(101)-oriented alpha-cristobalite SiO₂ with a silanol number of 4.9 OH/nm2 (all single silanols), reaction O-In(acac)2* + H2O → O-In(OH)(acac)* + Hacac (co-reactant's ligand exchange; following O-H* + In(acac)3 → O-In(acac)2* + Hacac; the grafted In is bonded to one O and one OH of the surface), cell area 1.63 nm² | rev-vdW-DF2//r2SCAN+rVV10 (remark: not checked against measurements) | pre-reaction adsorption energy (negative = energetically favorable) -0.86 eV | E(separated products) − E(separated reactants) 1.25 eV | reaction energy from separated reactants to separated products at the most favorable site found 0.82 eV | energy of the adsorbed products relative to the separated reactants, prior to desorption 0.08 eV | desorption energy of the gas-phase product 1.17 eV
clean silicon (001) surface with a 2×1 reconstruction, reaction GeH3C4H9(g) → GeH2C4H9* + H* (dissociative adsorption) at facing atoms of two dimer rows (bare Si and bare Si), 2.36 nm² supercell | RPBE//r2SCAN+rVV10 (remark: not checked against measurements) | ΔE_ads before reaction (negative if bound) 0.04 eV | energy change on going from the separated reactants to the product -1.21 eV
Ge(111), with one H on each top Ge atom, etch step Cl2(g) → Cl (on a further Ge) + Cl (on a further Ge), with the surface's Ge-Ge and Ge-Ge parted, and Ge-H formed (the first reaction of Cl2 near the Ge-Ge back bond of (*Ge)GeCl3; once the site has reacted with 2 HCl), 1.25 nm² cell | RPBE//r2SCAN+rVV10 (remark: not checked against measurements) | energy of adsorption before reaction (negative = favourable) 0.28 eV | E_rxn (product minus isolated reactants) -0.28 eV
β-Si₃N₄(0001) surface with 6.0 NH₂ groups and 6.0 NH groups per nm², etch step (*N)2(*NH)Si(CF3) + HCl(g) → (*N)2(*NH)SiCl + CHF3(g) (HCl replacing CF3), cell area 1.50 nm² | RPBE//r2SCAN+rVV10 (remark: not checked against measurements; a proton is already shared or passed in the adsorbed state) | energy of adsorption before reaction (negative = favourable) -0.44 eV
InN(101̄0) clean surface, reaction Al(CH3)3(g) → Al(CH3)2* + CH3* (dissociative adsorption; Al(CH3)2 goes to the N atom and CH3 to the In atom) at two top atoms that face each other across a trough (bare In and bare N), 1.61 nm² supercell | r2SCAN+rVV10 (remark: not checked against measurements) | ΔE_ads before reaction (negative if bound) -2.54 eV | energy change on going from the separated reactants to the product -2.54 eV
fluorinated α-Al2O3(0001), with 15.3 F per nm², ligand transfer F* + AlCl2(CH3) → Cl* + AlFCl(CH3), which hands Cl to a top Al atom (originally bonded to 3 O and 3 F), 1.37 nm² cell | r2SCAN+rVV10 (remark: not checked against measurements) | adsorption energy of the reactant in the initial state, negative when bound -0.40 eV | reaction energy from the separated reactants to the separated products, in the surface's lowest form found 0.91 eV